Simulation summary

bare RuAl(110), surface Ru atom (bonded to 6 Al and 4 Ru, and to 2 C and Co of the adsorbate; 0.3 Å above the adsorbate-free surface's top heavy atom) beside reacted CoCp2 (split into C10H8Co (on Ru) and 2 × H (on Ru)), coverage 1.00 per nm² | r2SCAN+rVV10 (remark: other products may be lower) | shortest Ru–Al bond: 2.62 angstrom | maximum Ru–Al bond length: 2.80 angstrom | length of the shortest ruthenium–ruthenium bond: 2.96 angstrom | maximum bond distance r_max(Ru–Ru): 3.21 angstrom | shortest Ru(surface)–C(adsorbate) bond length: 2.33 angstrom | longest surface–adsorbate Ru–C bond: 2.34 angstrom